DFT results

When an In atom (bonded to 6 O; 3.58 Å from the defect) at an O vacancy holding two H (charge 0; as two H on metals; the missing O was bonded to 3 In and 1 Zn; nearest metals In at 2.1 Å, In at 2.1 Å, In at 2.1 Å, In at 3.3 Å and In at 3.8 Å) in non-crystalline In–Ga–Zn oxide with [In]:[Ga]:[Zn] = 4:1:1 is calculated with r2SCAN meta-GGA (remark: such values missed their lab check, which had only other elements; a learned potential made the glass; includes a lasting rearrangement of the glass), the ¹¹⁵In nuclear quadrupole coupling constant (C_Q) is 127 MHz and the asymmetry parameter η of the electric field gradient tensor is 0.70. We ran HSE06 on r²SCAN geometries on an In atom (bonded to 5 O at 2.07 to 2.20 Å) in amorphous InGaZnO₄ quenched at 270 K/ps (defect-free, quenched sample 6) (remark: such values missed their lab check, which had only other elements; a learned potential made the glass) and found that its ¹¹⁵In nuclear quadrupole coupling constant (C_Q) is 373 MHz. When an In atom (bonded to 5 O; 3.08 Å from the defect) at interstitial H (charge -1; as a hydroxyl; nearest metals Ga at 2.7 Å, Zn at 2.7 Å, In at 2.9 Å, In at 2.9 Å and In at 3.1 Å) in amorphous In-Ga-Zn oxide (In:Ga:Zn = 2:2:1) is calculated with LAK on r²SCAN geometries (remark: such values missed their lab check, which had only other elements; a learned potential made the glass; metals trap two of the electrons, and in HSE06 such forms are almost never as stable as charge +1), the ¹¹⁵In nuclear quadrupole coupling constant (C_Q) is 143 MHz. We ran HSE06 on r²SCAN geometries on an In atom (bonded to 6 O; 2.56 Å from the defect) at interstitial H (charge -1; as a hydroxyl; nearest metals In at 2.5 Å, In at 2.6 Å, Zn at 2.6 Å, Zn at 2.7 Å and In at 2.9 Å) in non-crystalline In–Ga–Zn oxide with [In]:[Ga]:[Zn] = 5:1:6 (remark: such values missed their lab check, which had only other elements; a learned potential made the glass; it may ionize in a larger cell; metals trap two of the electrons, and in HSE06 such forms are almost never as stable as charge +1; includes a lasting rearrangement of the glass) and found that its ¹¹⁵In nuclear quadrupole coupling constant (C_Q) is 287 MHz. When an In atom (with a share of the trapped electrons; neighbours O at 2.07, 2.18 and 2.22 Å; nearest metal In at 2.84 Å; 1.69 Å from the defect) at an O vacancy (charge 0; the missing O was bonded to 4 In; nearest metals In at 1.7 Å, In at 1.8 Å, In at 2.5 Å, Zn at 2.9 Å and In at 2.9 Å) in non-crystalline In-Zn oxide of metal composition In:Zn = 1:2 is calculated with LAK on r²SCAN geometries (remark: such values missed their lab check, which had only other elements; a learned potential made the glass; includes a lasting rearrangement of the glass), the ¹¹⁵In nuclear quadrupole coupling constant (C_Q) is -353 MHz and the asymmetry parameter η of the electric field gradient tensor is 0.83. We ran HSE06 on r²SCAN geometries on an In atom (bonded to 4 O; 3.65 Å from the defect) at an O vacancy holding one H (charge -1; as H on metal; the missing O was bonded to 2 Ga and 2 Zn; nearest metals Ga at 1.3 Å, Zn at 1.8 Å, Zn at 2.0 Å, Zn at 3.1 Å and Ga at 3.6 Å) in non-crystalline In–Ga–Zn oxide with [In]:[Ga]:[Zn] = 1:3:6 (remark: such values missed their lab check, which had only other elements; a learned potential made the glass; metals trap two of the electrons, and in HSE06 such forms are almost never as stable as charge +1; includes a lasting rearrangement of the glass) and found that its ¹¹⁵In nuclear quadrupole coupling constant (C_Q) is -242 MHz. We ran LAK on r²SCAN geometries on an In atom (bonded to 6 O; 2.71 Å from the defect) at interstitial H (charge +1; as a hydroxyl; nearest metals In at 2.7 Å, In at 2.8 Å, In at 2.8 Å, Ga at 3.0 Å and In at 3.2 Å) in non-crystalline In-Ga oxide of metal composition In:Ga = 3:1 (remark: such values missed their lab check, which had only other elements; a learned potential made the glass; includes a lasting rearrangement of the glass) and found that its ¹¹⁵In nuclear quadrupole coupling constant (C_Q) is 174 MHz. We ran r²SCAN with semicore states on an In atom (bonded to 5 O at 2.08 to 2.25 Å) in non-crystalline In-Ga oxide of metal composition In:Ga = 1:2 (defect-free, quenched sample 2) (remark: such values missed their lab check, which had only other elements; a learned potential made the glass) and found that its ¹¹⁵In nuclear quadrupole coupling constant (C_Q) is -276 MHz. We ran r2SCAN meta-GGA on an In atom (bonded to 5 O; 3.86 Å from the defect) at an O vacancy holding one H (charge +1; as H on metal; the missing O was bonded to 3 In and 1 Zn; nearest metals Zn at 1.8 Å, In at 2.2 Å, In at 2.3 Å, In at 2.5 Å and In at 3.6 Å) in non-crystalline In–Ga–Zn oxide with [In]:[Ga]:[Zn] = 5:1:3 (remark: such values missed their lab check, which had only other elements; a learned potential made the glass) and found that its ¹¹⁵In nuclear quadrupole coupling constant (C_Q) is 186 MHz and its asymmetry parameter η of the electric field gradient tensor is 0.19. We ran HSE06 on r²SCAN geometries on an In atom (bonded to 6 O at 2.09 to 2.49 Å) in non-crystalline In-Ga oxide of metal composition In:Ga = 2:1 (defect-free, quenched sample 1) (remark: such values missed their lab check, which had only other elements; a learned potential made the glass) and found that its ¹¹⁵In nuclear quadrupole coupling constant (C_Q) is 236 MHz. We ran r2SCAN meta-GGA on an In atom (bonded to 5 O; to 4 O without the defect; 3.79 Å from the defect) at interstitial H (charge -1; as H on metal; nearest metals Zn at 1.6 Å, Zn at 1.9 Å, Zn at 2.8 Å, Zn at 3.0 Å and In at 3.1 Å) in non-crystalline In–Ga–Zn oxide with [In]:[Ga]:[Zn] = 2:1:3 (remark: such values missed their lab check, which had only other elements; a learned potential made the glass; the structure isn't a minimum in HSE06; usually not the lowest form at this charge) and found that its ¹¹⁵In nuclear quadrupole coupling constant (C_Q) is 140 MHz and its asymmetry parameter η of the electric field gradient tensor is 0.15. When an In atom (bonded to 5 O; 2.65 Å from the defect) at interstitial H (charge -1; as a hydroxyl; nearest metals In at 2.6 Å, In at 2.7 Å, In at 2.7 Å, Zn at 2.9 Å and Zn at 3.1 Å) in non-crystalline In-Zn oxide of metal composition In:Zn = 1:1 is calculated with r2SCAN meta-GGA (remark: such values missed their lab check, which had only other elements; a learned potential made the glass; metals trap two of the electrons, and in HSE06 such forms are almost never as stable as charge +1; includes a lasting rearrangement of the glass; the sign means little, as η is near 1), the ¹¹⁵In nuclear quadrupole coupling constant (C_Q) is -211 MHz and the asymmetry parameter η of the electric field gradient tensor is 0.98. When an In atom (bonded to 6 O; 3.57 Å from the defect) at interstitial H (charge -1; as H on metal; nearest metals Ga at 1.7 Å, Ga at 1.8 Å, In at 2.7 Å, Zn at 3.0 Å and Ga at 3.3 Å) in non-crystalline In–Ga–Zn oxide with [In]:[Ga]:[Zn] = 2:1:2 is calculated with LAK on r²SCAN geometries (remark: such values missed their lab check, which had only other elements; a learned potential made the glass; usually not the lowest form at this charge), the ¹¹⁵In nuclear quadrupole coupling constant (C_Q) is 171 MHz. When an In atom (bonded to 6 O at 2.08 to 2.36 Å) in non-crystalline In–Ga–Zn oxide with [In]:[Ga]:[Zn] = 3:1:2 (defect-free, quenched sample 6) is calculated with HSE06 on r²SCAN geometries (remark: such values missed their lab check, which had only other elements; a learned potential made the glass), the ¹¹⁵In nuclear quadrupole coupling constant (C_Q) is 214 MHz. When an In atom (bonded to 6 O; 2.54 Å from the defect) (the lower in coupling of 2 such) at interstitial H (charge +1; as a hydroxyl; nearest metals Zn at 2.2 Å, In at 2.5 Å, In at 2.5 Å, Zn at 2.7 Å and In at 2.8 Å) in non-crystalline In-Zn oxide of metal composition In:Zn = 5:1 is calculated with HSE06 on r²SCAN geometries (remark: such values missed their lab check, which had only other elements; a learned potential made the glass; the sign means little, as η is near 1), the ¹¹⁵In nuclear quadrupole coupling constant (C_Q) is 121 MHz. We ran r2SCAN meta-GGA on an In atom (bonded to 6 O at 2.13 to 2.35 Å) in non-crystalline In-Zn oxide of metal composition In:Zn = 1:5 (defect-free, quenched sample 2) (remark: such values missed their lab check, which had only other elements; a learned potential made the glass) and found that its ¹¹⁵In nuclear quadrupole coupling constant (C_Q) is -181 MHz and its asymmetry parameter η of the electric field gradient tensor is 0.80. We ran LAK on r²SCAN geometries on an In atom (with a share of the trapped electrons; neighbours O at 2.07, 2.20, 2.28 and 2.44 Å; nearest metal Ga at 2.57 Å; 2.84 Å from the defect) at interstitial H (charge -1; as a hydroxyl; nearest metals Ga at 2.4 Å, Ga at 2.5 Å, Zn at 2.6 Å, Zn at 2.7 Å and In at 2.8 Å) in non-crystalline In–Ga–Zn oxide with [In]:[Ga]:[Zn] = 1:3:2 (remark: such values missed their lab check, which had only other elements; a learned potential made the glass; metals trap two of the electrons, and in HSE06 such forms are almost never as stable as charge +1) and found that its ¹¹⁵In nuclear quadrupole coupling constant (C_Q) is -517 MHz and its asymmetry parameter η of the electric field gradient tensor is 0.12. We ran r2SCAN meta-GGA on an In atom (bonded to 5 O and 1 H; to 5 O without the defect; 2.16 Å from the defect) at an O vacancy holding one H (charge +1; as H on metal; the missing O was bonded to 3 In; nearest metals In at 2.0 Å, In at 2.5 Å, Zn at 2.8 Å, In at 2.9 Å and In at 3.3 Å) in non-crystalline In–Ga–Zn oxide with [In]:[Ga]:[Zn] = 4:2:3 (remark: such values missed their lab check, which had only other elements; a learned potential made the glass) and found that its ¹¹⁵In nuclear quadrupole coupling constant (C_Q) is -334 MHz and its asymmetry parameter η of the electric field gradient tensor is 0.44. We ran r²SCAN with semicore states on an In atom (bonded to 6 O at 2.19 to 2.30 Å) in non-crystalline In-Zn oxide of metal composition In:Zn = 1:3 (defect-free, quenched sample 4) (remark: such values missed their lab check, which had only other elements; a learned potential made the glass) and found that its ¹¹⁵In nuclear quadrupole coupling constant (C_Q) is 154 MHz. We ran LAK on r²SCAN geometries on an In atom (bonded to 5 O; 2.67 Å from the defect) at interstitial H (charge +1; as a hydroxyl; nearest metals Ga at 2.4 Å, In at 2.7 Å, Ga at 2.8 Å, In at 2.9 Å and In at 3.1 Å) in non-crystalline In-Ga oxide of metal composition In:Ga = 1:1 (remark: such values missed their lab check, which had only other elements; a learned potential made the glass; includes a lasting rearrangement of the glass) and found that its ¹¹⁵In nuclear quadrupole coupling constant (C_Q) is 216 MHz. We ran LAK on r²SCAN geometries on an In atom (bonded to 5 O; 2.34 Å from the defect) at an O vacancy (charge +2; the missing O was bonded to 3 In; nearest metals In at 2.3 Å, In at 2.3 Å, In at 2.5 Å, In at 3.1 Å and In at 3.2 Å) in non-crystalline In–Ga–Zn oxide with [In]:[Ga]:[Zn] = 10:1:1 (remark: such values missed their lab check, which had only other elements; a learned potential made the glass) and found that its ¹¹⁵In nuclear quadrupole coupling constant (C_Q) is 123 MHz. We ran LAK on r²SCAN geometries on an In atom (bonded to 5 O and 1 H; to 6 O without the defect; 1.91 Å from the defect) at interstitial H (charge -1; as H on metal; nearest metals Zn at 1.7 Å, In at 1.9 Å, In at 2.6 Å, Zn at 2.7 Å and In at 3.0 Å) in amorphous In-Ga-Zn oxide (In:Ga:Zn = 2:1:1) (remark: such values missed their lab check, which had only other elements; a learned potential made the glass; usually not the lowest form at this charge) and found that its ¹¹⁵In nuclear quadrupole coupling constant (C_Q) is -170 MHz. When an In atom (bonded to 5 O; 2.47 Å from the defect) at interstitial H (charge +1; as a hydroxyl; nearest metals In at 2.5 Å, In at 2.7 Å, In at 2.7 Å, In at 2.9 Å and Ga at 2.9 Å) in non-crystalline In–Ga–Zn oxide with [In]:[Ga]:[Zn] = 3:2:1 is calculated with r2SCAN meta-GGA (remark: such values missed their lab check, which had only other elements; a learned potential made the glass), the ¹¹⁵In nuclear quadrupole coupling constant (C_Q) is -312 MHz and the asymmetry parameter η of the electric field gradient tensor is 0.20. When an In atom (bonded to 6 O; 3.40 Å from the defect) at an O vacancy holding two H (charge +2; as one H on metal and a hydroxyl; the missing O was bonded to 1 In, 2 Ga and 1 Zn; nearest metals Ga at 1.7 Å, Ga at 2.2 Å, In at 2.4 Å, Zn at 2.5 Å and Zn at 3.6 Å) in amorphous In-Ga-Zn oxide (In:Ga:Zn = 1:2:1) is calculated with r2SCAN meta-GGA (remark: such values missed their lab check, which had only other elements; a learned potential made the glass), the ¹¹⁵In nuclear quadrupole coupling constant (C_Q) is -243 MHz and the asymmetry parameter η of the electric field gradient tensor is 0.75. When an In atom (bonded to 5 O; to 6 O without the defect; 3.90 Å from the defect) at interstitial H (charge -1; as H on metal; nearest metals In at 1.8 Å, In at 1.9 Å, Zn at 2.9 Å, In at 3.0 Å and Zn at 3.4 Å) in non-crystalline In-Zn oxide of metal composition In:Zn = 2:1 is calculated with LAK on r²SCAN geometries (remark: such values missed their lab check, which had only other elements; a learned potential made the glass; usually not the lowest form at this charge), the ¹¹⁵In nuclear quadrupole coupling constant (C_Q) is 300 MHz. When an In atom (bonded to 5 O and 1 H; to 5 O without the defect; 1.88 Å from the defect) at interstitial H (charge -1; as H on metal; nearest metals Zn at 1.7 Å, In at 1.9 Å, Zn at 2.3 Å, In at 2.7 Å and In at 3.3 Å) in non-crystalline In–Ga–Zn oxide with [In]:[Ga]:[Zn] = 3:1:1 is calculated with r2SCAN meta-GGA (remark: such values missed their lab check, which had only other elements; a learned potential made the glass; usually not the lowest form at this charge; includes a lasting rearrangement of the glass), the ¹¹⁵In nuclear quadrupole coupling constant (C_Q) is 118 MHz and the asymmetry parameter η of the electric field gradient tensor is 0.86.